Ir(CH2CHCH2)(CH2CHCH) on Ir(211) / rev-vdW-DF2 / d_min(Ir_ads-Ir_surf) 2.62 Å / shortest interfacial C–Ir bond, adsorbate C to surface Ir 2.08 Å / longest intra-adsorbate Ir-C bond length 2.20 Å / largest C-C bond length inside the adsorbate 1.49 Å